Crystal	Symmetry	Case	Theory	Remark	Substitution energy E_sub [eV]
Al₇P₂As₅	Imm2, no. 44	Sb_{As} center (site 3 of 3), 1/10 substitution	LDA	doubtful: it includes the strain energy of another functional's geometry	0.92